First-principles data

crystal & symmetry & system & theory & result \\
\hline
Pt₃TbZn₂ & P6₃/mmc, no. 194 & (10-11) slab & r²SCAN & work function 4.01 eV \\
BaMg₂O₈P₂ & R-3, no. 148 & - & r²SCAN & formation energy -2.97 eV/atom \\
MgNi3H6 & R-3m & - & r²SCAN & density 5.10 g/cm³; energy above competing phases 76 meV/atom; cohesive energy 3.02 eV/atom; states at Fermi level 0.31 per eV per atom \\
Al₂AsP & P-4m2, no. 115 & - & r2SCAN+rVV10 & formation energy -0.66 eV/atom \\
HgMoO₄ & C2/c, no. 15 & - & r2SCAN+U & density 7.25 g/cm³; energy above competing phases -61 meV/atom \\
LaMg₄Ni₂ & P4₂/mnm, no. 136 & - & r²SCAN & shear modulus 23 GPa; Young's modulus 60 GPa \\
Ag₂BaCl₆ & Immm, no. 71 & - & r2SCAN+rVV10 & density 4.01 g/cm³; energy above competing phases 22 meV/atom; cohesive energy 3.20 eV/atom; states at Fermi level 0.33 per eV per atom \\
Al₅LiS₈ & F-43m, no. 216 & - & HSE & calculated band gap 3.15 eV \\